Simulation summary

| Formula | Symmetry | System | Functional | Remark | Result |
|---|---|---|---|---|---|
| TaWMo3P5 | P3m1, No. 156 | neutral vacancy on the Mo sublattice (V_Mo) (site 1 of 3), cell size N_atoms = 30 | PBE | - | density of states within about 0.4 eV of the Fermi level 0.364 states/eV per atom |
| MgHgSe2 | R3m, No. 160 | Te on the Se site (Te_Se) (next to 1 Hg and 3 Mg), sublattice concentration 1/14 | PBEsol | - | substitution energy 0.6 eV |
| BaBrI | - | sheet | PBEsol | doubtful | ionization potential 7.1 eV |
| ZrTiN2 | C2/m, No. 12 | (010) facet, 14.0 Å thick film | PBEsol | - | work function 2.8 eV |
| MoNi | P4/mmm, No. 123 | - | PBEsol | - | calculated band gap 0.0 eV |
| Hf5ZrN6 | P2/m, No. 10 | O on the N site (O_N) (site 2 of 4), sublattice concentration 1/12 | PBEsol | - | density of states within about 0.4 eV of the Fermi level 0.302 states/eV per atom |
| TiSnS4 | C2/m, No. 12 | sheet, 2L | optB86b-vdW | doubtful | density of states within about 0.2 eV of the Fermi level 0.142 states/eV per atom |
| Ba3HfPb2O9 | P4/mmm | neutral Ba vacancy (site 1 of 2), 30-atom cell, from the pure elements | SevenNet-0 (machine-learned potential) | - | formation energy 8.2 eV |